First-principles data

BEEF-vdW run on In2GaP2As (space group No. 6), neutral v_In (site 1 of 4), 24-atom cell, from the pure elements (remark: doubtful: it includes the strain energy of another functional's geometry) finished: defect formation enthalpy ΔHf = 3.4 eV
r2SCAN+rVV10 run on Na2SnBr4 (space group No. 65), neutral v_Br (5-fold site), 28-atom cell, from the pure elements finished: defect formation enthalpy ΔHf = 3.6 eV
r²SCAN run on WSTe, neutral v_W (12-fold site) in a sheet, 36-atom cell, from the pure elements finished: defect formation enthalpy ΔHf = 4.0 eV
rVV10 run on PuNTe (space group No. 129), neutral v_Te, 24-atom cell, from the pure elements finished: defect formation enthalpy ΔHf = 0.8 eV
optPBE-vdW run on Ru6Al5P (space group No. 71), neutral Al_Ru (next to 6 Al, 2 P and 6 Ru), 24-atom cell, from the pure elements (remark: doubtful: it includes the strain energy of another functional's geometry) finished: defect formation enthalpy ΔHf = 0.1 eV
PET-OMat-S+D3(BJ) (machine-learned potential) run on Ga2Al4P3As3 (space group Pm), neutral Al vacancy (site 2 of 4), 24-atom cell, from the pure elements finished: defect formation enthalpy ΔHf = 4.0 eV
r2SCAN+SOC run on Ba2Pd6SiP (space group No. 166), neutral P_i, 30-atom cell, from the pure elements (remark: doubtful: it includes the strain energy of another functional's geometry) finished: defect formation enthalpy ΔHf = 0.4 eV
PBEsol run on Rb2KTlBr4 (space group No. 10), neutral v_Br (next to 2 K, 3 Rb and 1 Tl), 32-atom cell, from the pure elements finished: defect formation enthalpy ΔHf = 3.9 eV
r2SCAN+SOC run on Mg2HgZn2Te5 (space group No. 44), neutral Hg_i, 30-atom cell, from the pure elements (remark: doubtful: it includes the strain energy of another functional's geometry) finished: defect formation enthalpy ΔHf = 1.4 eV
rMS-RPBEl run on Heusler HfNi2Al, neutral Al_Ni, 32-atom cell, from the pure elements (remark: doubtful: it includes the strain energy of another functional's geometry) finished: defect formation enthalpy ΔHf = 1.1 eV
SCAN run on Ag12InSn3 (space group No. 123), neutral v_Sn (site 1 of 2), 32-atom cell, from the pure elements (remark: doubtful: it includes the strain energy of another functional's geometry) finished: defect formation enthalpy ΔHf = 0.7 eV
r2SCAN+SOC run on BaMg2Ag4Zn (space group No. 166), neutral Ba_i, 32-atom cell, from the pure elements (remark: doubtful: it includes the strain energy of another functional's geometry) finished: defect formation enthalpy ΔHf = 1.7 eV
r2SCAN+rVV10 run on Ta2Mo2Se5Te3 (space group P1), neutral Ta vacancy (next to 5 Se and 1 Te), 24-atom cell, from the pure elements finished: defect formation enthalpy ΔHf = 3.4 eV
revTPSS run on Pb4S3Se (space group Cmmm), neutral Se-on-S antisite (site 2 of 2), 32-atom cell, from the pure elements (remark: doubtful: it includes the strain energy of another functional's geometry) finished: defect formation enthalpy ΔHf = -0.1 eV
N12 run on GaB4P4Sb (space group I-4), neutral P vacancy, 30-atom cell, from the pure elements (remark: doubtful: it includes the strain energy of another functional's geometry) finished: defect formation enthalpy ΔHf = 4.7 eV
mBEEF run on Mg2Ir2Ga (space group No. 127), neutral v_Mg, 40-atom cell, from the pure elements (remark: doubtful: it includes the strain energy of another functional's geometry) finished: defect formation enthalpy ΔHf = 2.7 eV